DFT results

## initially clean β-Si₃N₄(10-10) surface after adsorption of 1.5 HCl molecules per nm², A = 1.32 nm² per surface cell
r2SCAN+rVV10 results
remark: a rebuilt layer, which a real surface needn't reach
mean net atomic charge (Bader) before modification, surface N that gains 1 added H neighbors: -2.28 e
post-modification mean Bader charge of surface N bound to 1 added H: -2.04 e
average initial length of the N–Si back bonds left unbroken by the modification, for surface N atoms that bond to 1 added H: 1.614 Å
avg. N-Si back bond length, modified surface, intact bonds, surface N with 1 added H: 1.690 Å

## diamond cubic Si (Fd-3m), interstitial Rh, in its lowest form at each charge
DFT-HSE06 results
isotropic elastic dipole in charge state +1 with the Fermi level at the VBM (positive for lattice expansion): 3.1 eV

## polar orthorhombic (Pca21) Hf0.5Zr0.5O2 with La on 6.25% of the cation sites and compensating vacancies on 1.56% of the O sites, clamped to the polar phase's (111) plane at -1% biaxial strain, in its own lowest orientation, one quasi-random Hf15Zr15La2O63 cell
DFT (LDA) results
remark: not checked against measurements
calculated Eg (counting any defect levels): 3.45 eV

## the gas-phase dissociative ionization e⁻ + TaF4(NCO) → TaF4 + NCO⁺ + 2 e⁻
r2SCAN-D4//ωB97X-D3(BJ) results
remark: not checked against measurements
0 K thermochemical threshold energy: 16.35 eV

## Ru(0001), with a quarter layer of O in hcp hollows (2×2), C atom (bonded to H, 2 C and Ru; one of 5 alike) of intact adsorbed (2,4-dimethylpentadienyl)(ethylcyclopentadienyl)ruthenium, coverage 0.99 per nm²
PBEsol ΔSCF on r2SCAN+rVV10 geometries results
remark: its lab check passed, but had no case like this
Fermi-referenced C 1s XPS binding energy calibrated to a single measured peak: 285.10 eV

## SiGe:Sb (F-43m, N_Sb = 2.2×10²⁰ cm⁻³, 0.926% of Si sites), ordered alloy supercell, periodic charge-neutral doping, pristine r2SCAN lattice constants, SOC not included
DFT-r2SCAN results
remark: the same calculation in HSE06 missed its lab check
calculated band gap change of the undoped host at the same electron concentration in a jellium background: -0.002 eV
Drude effective mass of the pure host with as many conduction electrons on a homogeneous positive background: 0.315 m_0
bare free-carrier plasmon energy of the impurity-free host with the same number of added electrons in jellium: 0.974 eV

## amorphous SiO₂ surface bearing 4.1 OH groups per nm², MoF6 adsorbed on a full inhibitor layer of trimethoxy(propyl)silane (bound by Si(nPr)(OMe)3 + H* → SiC5H13O2* + CH4O; 2.8 per nm²), less one molecule per cell,, slab cell with a surface area of 1.45 nm²
transition-state theory on optB88-vdW//r2SCAN+rVV10 results
remark: not checked against measurements; one patch of a glass that a learned potential made; the slab has a lower form; with estimated vibrations
Arrhenius activation energy of molecular desorption at 400 °C: 0.55 eV
log10 of the molecular desorption rate constant in s⁻¹ at 250 °C: 10.0
log10 of the molecular desorption rate constant in s⁻¹ at 400 °C: 11.2
log10 of the molecular desorption rate constant in s⁻¹ at 550 °C: 12.0

## the reaction NbCp(CO)3* → Nb(CO)3* + (Cp)* on Si-terminated NbSi2(10-12)
harmonic transition-state theory on rev-vdW-DF2 results
remark: this method missed its lab check on barriers; the saddle has no imaginary mode on a rigid slab; the surface itself rearranges; the barrier may be too low, as DFT didn't follow the whole path; the barrier may be far too high, as the path may not begin at the reactant's lowest pose; DFT didn't follow the whole path
300 °C reverse rate constant per site at unit coverages, log10(k/s⁻¹): 1.0

## rutile GeO2 (P42/mnm), Ce on Ge's site, with the pure elements as reservoirs
rev-vdW-DF2 with HSE06 band edges results
remark: not checked against measurements
formation energy (EF = Eg/2): -1.52 eV
equilibrium charge state for a mid-gap Fermi level: 0.00 e

## amorphous In-Ga-Zn-O (In:Ga:Zn = 4:1:1), In atom (bonded to 4 O; to 5 O without the defect; 2.13 Å from the defect) at an O vacancy (charge +2; the missing O was bonded to 2 In and 1 Ga; nearest metals In at 2.1 Å, In at 2.2 Å, Ga at 2.2 Å, In at 3.2 Å and In at 3.9 Å)
LAK on r2SCAN geometries results
remark: such values missed their lab check, which had only other elements; a learned potential made the glass
nuclear quadrupole interaction constant C_Q(¹¹⁵In): 292 MHz

## third intermediate in the aqueous cleavage of the Si-N bond of Si(OH)3-NHCH3 (a cluster model of SiCN) by OH⁻, 3 further explicit waters, etchant at 1 mol/L, associative path; at this point: adduct
B3LYP-D4/C-PCM results
distance between the central Si and the leaving N: 2.079 Å

## a-InGaZnO₄ (low density, 5.53 g/cc), O atom (bonded to 1 In, 1 Ga and 1 Zn; 2.96 Å from the defect) at interstitial H (charge -1; as H on metal; nearest metals Zn at 1.6 Å, Ga at 2.0 Å, Zn at 3.0 Å, Zn at 3.1 Å and In at 3.2 Å)
DFT-r2SCAN results
remark: such values missed their lab check; a learned potential made the glass; usually not the lowest form at this charge
C_Q (e²qQ/h) of ¹⁷O: 5.04 MHz
electric field gradient asymmetry parameter: 0.63